First-principles data

- alpha-quartz SiO2, lithium interstitial complexed with a gallium-for-silicon substitution, charge -1, spin 1/2, about C1 symmetry, nucleus: Li with 4 O at 1.80 to 2.05 Å and 1 Si at 2.63 Å, part of the defect, 2.74 Å from the atom with the most spin: hybrid DFT (HSE06) (remark: this charge is never the stable one) principal ⁷Li hyperfine value (smallest in size) 0.40 MHz, principal ⁷Li hyperfine value (middle in size) 1.21 MHz, principal ⁷Li hyperfine value (largest in size) 3.49 MHz